Calculated properties

Calculations on Fe in I4/mmm with AM05 yield a DOS within ~0.4 eV of EF of 1.376 states/eV per atom and a highest spin moment of any atom of 1.523 μ_B. As measured, Fe (fcc, Fm-3m) has an ordered moment of 0.7 μB (for Fe, metastable fcc phase).

Calculations on a B substitutional on P (B(P)) (next to 6 Hf and 3 Ru) in trigonal HfRuP in P31m, no. 157 (1 out of 9) with r2SCAN yield a DOS within ~0.4 eV of EF of 0.420 states/eV per atom.

Calculations on a neutral C vacancy (next to 6 Ta) in Ta2NbC3 in P-3m1 (24-atom cell) with r2SCAN yield a DOS within ~0.4 eV of EF of 0.349 states/eV per atom.

Calculations on a neutral Hf-site vacancy (V(Hf)) in hexagonal HfZrN₂ in P6̄m2, no. 187 (36 atoms/cell) with LDA yield a DOS within ~0.4 eV of EF of 0.262 states/eV per atom.

Calculations on a nanosheet of Y₂C₂IBr with PBEsol (remark: doubtful) yield a DOS within ~0.4 eV of EF of 0.238 states/eV per atom.

Calculations on a neutral O vacancy (next to 2 Ir and 1 W) in IrWO5 in Amm2 (28-atom cell) with PBEsol yield a DOS within ~0.4 eV of EF of 0.314 states/eV per atom.

With PBE, we obtain for Co2Ni2As3P in Pmm2 a DOS within ~0.4 eV of EF of 0.649 states/eV per atom.

Calculations on Al substituting for Ge in Hf5Ge3 in P63/mcm (16.7% Al) with optB88-vdW yield a DOS within ~0.4 eV of EF of 0.529 states/eV per atom.

With GFN1-xTB (tight binding), we obtain for a neutral Si-site vacancy (V(Si)) (site 1 of 4) in orthorhombic GeSi₄C in Imm2, no. 44 (30 atoms/cell) a DOS within ~0.4 eV of EF of 0.174 states/eV per atom.

Calculations on a neutral H interstitial in AlB2-type HfB2 in P6/mmm (24-atom cell) with PBE yield a DOS within ~0.4 eV of EF of 0.126 states/eV per atom.

With LDA, we obtain for tetragonal Sr₂WCrO₆ in P4/mmm, no. 123 a DOS within ~0.4 eV of EF of 0.297 states/eV per atom, a spin polarisation of the electronic states near the Fermi level of 23.67 % and a highest spin moment of any atom of 2.186 μ_B.

Calculations on monoclinic SrCaSi₄ in P2/c, no. 13 with PBE+D3(BJ) (remark: doubtful) yield a DOS within ~0.4 eV of EF of 0.285 states/eV per atom.